Simulation summary

Task: estimate the r2SCAN+rVV10 result for polar orthorhombic (Pca21) Hf0.5Zr0.5O2 with Ag on 6.25% of the cation sites and compensating vacancies on 4.69% of the O sites (stress-free, one quasi-random Hf15Zr15Ag2O61 cell).
Answer: effective number of nearest neighbors of Ag 4.6, average length of bonds to Ag 2.375 angstrom, effective number of nearest neighbors of Hf 6.5, average length of bonds to Hf 2.117 angstrom, effective number of nearest neighbors of Zr 6.5 and average length of bonds to Zr 2.139 angstrom